Q: What does HSE06 hybrid DFT give for the Na5O5V (111) surface (Pbcm, orthorhombic) (top layer a half-occupied layer of Na4O2, then 2 Na, from the bulk band edges)?
A: The ionization energy is 4.07 eV.

Task: estimate the r2SCAN meta-GGA result for the BaO2Se2SrZn2 (11-20) surface (P3m1, trigonal) (top layer BaO2Se2SrZn2, then BaO2Se2SrZn2, from the bulk band edges).
Answer: ionization energy 4.53 eV

Q: What does r2SCAN meta-GGA give for the Ba2BrH3 (10-11) surface (P-3m1, trigonal) (top layer a half-occupied layer of H, then H and Ba, from the bulk band edges)?
A: The ionization energy is 4.10 eV.

Task: estimate the r2SCAN meta-GGA result for the BaO7Te2Zn (010) surface (Ama2, orthorhombic) (top layer Ba, then 2 O, from the bulk band edges).
Answer: ionization energy 4.98 eV

Task: estimate the HSE06 hybrid DFT result for the BaO6Sb2 (0001) surface (P-31m, trigonal) (top layer a half-occupied layer of Ba, then 3 O, from the bulk band edges).
Answer: ionization energy 5.61 eV

Task: estimate the HSE06 hybrid DFT result for the Ca2Ge2InLi (001) surface (Pnma, orthorhombic) (top layer LiCaGe, then In, from the bulk band edges).
Answer: ionization energy 3.00 eV

Q: What does HSE06 hybrid DFT give for the (100) surface of Zn3(BO3)2 (P-1) (ending in half a plane of Zn2O4 over Zn, from the bulk band edges)?
A: The ionization energy is 8.29 eV.

Task: estimate the HSE06 hybrid DFT result for the Lu2O7Ti2 (001) surface (C2/m, monoclinic) (top layer a half-occupied layer of O, then Ti, from the bulk band edges).
Answer: ionization energy 8.47 eV